Computed values

formula, symmetry, system, method, "average lattice thermal conductivity at room temperature for a grain size of 50 nm (BTE, r2SCAN, atomic mass of one element modified) [W/mK]"
ordered ZnTe0.75Se0.25, #215, "temperature: 300, grain: 50, mass of: Se, mass: 127.6", "Boltzmann equation in r2SCAN+rVV10, with Se's mass set to 127.6", 4.42